At the DFT-HSE06 level, the (112̄0) face of rhombohedral Ti-Cu-Al compound TiCuAl₂ (R3̄m) (7.1 Å film) shows an average DOS within approximately ±0.2 eV of the Fermi level of 0.509 states/eV per atom. According to MS-PBEl, the (110) face of fluorite PaO₂ (9.5 Å film) has an average DOS within approximately ±0.2 eV of the Fermi level of 1.330 states/eV per atom.